DFT results

Q: What does r2SCAN+rVV10 give for Pm-3m TbHg(100) on Fm-3m SrO(100)?
A: The shortest interatomic distance across the interface is 2.33 Å and the interfacial dipole is 2.97 eV.

Q: What does r2SCAN+rVV10 give for cubic NdTe (100) deposited on cubic SrSe (100), coincidence cell 2?
A: The shortest interatomic distance across the interface is 3.33 Å and the interfacial dipole is 0.642 eV.

Task: estimate the r2SCAN+rVV10 result for Pnnm CuSe2(101) on P4/nmm LaSF(001).
Answer: shortest interatomic distance across the interface 2.26 Å and interfacial dipole 0.518 eV

Q: What does r2SCAN+rVV10 give for orthorhombic Ru5Si3 (100) deposited on hexagonal AlN (10-10)?
A: The shortest interatomic distance across the interface is 1.76 Å and the interfacial dipole is 0.264 eV.

Task: estimate the r2SCAN+rVV10 result for cubic Al (111) deposited on tetragonal SnO2 (101).
Answer: shortest interatomic distance across the interface 1.80 Å and interfacial dipole -1.63 eV

Q: What does r2SCAN+rVV10 give for cubic ScSb (100) deposited on hexagonal AlN (10-10)?
A: The shortest interatomic distance across the interface is 2.14 Å and the interfacial dipole is 0.553 eV.

Task: estimate the r2SCAN+rVV10 result for cubic LaPb3 (100) deposited on cubic MgO (100).
Answer: shortest interatomic distance across the interface 2.71 Å and interfacial dipole 0.965 eV

Task: estimate the r2SCAN+rVV10 result for tetragonal In (110) deposited on orthorhombic ZnGeN2 (010).
Answer: shortest interatomic distance across the interface 2.17 Å and interfacial dipole -0.629 eV

Task: estimate the r2SCAN+rVV10 result for cubic Pt (110) deposited on orthorhombic PbCl2 (001), coincidence cell 2.
Answer: shortest interatomic distance across the interface 2.35 Å and interfacial dipole 1.17 eV

Task: estimate the r2SCAN+rVV10 result for hexagonal Mg (10-10) deposited on orthorhombic AlGaN2 (010) [wurtzite (10-10)].
Answer: shortest interatomic distance across the interface 2.01 Å and interfacial dipole -1.02 eV

Q: What does r2SCAN+rVV10 give for cubic Pt (100) deposited on trigonal La2O2Se (01-11)?
A: The shortest interatomic distance across the interface is 2.10 Å and the interfacial dipole is 1.92 eV.

Q: What does r2SCAN+rVV10 give for Fm-3m Au(110) on P-4m2 AlInP2(100) [zincblende (110)]?
A: The shortest interatomic distance across the interface is 2.35 Å and the interfacial dipole is 0.416 eV.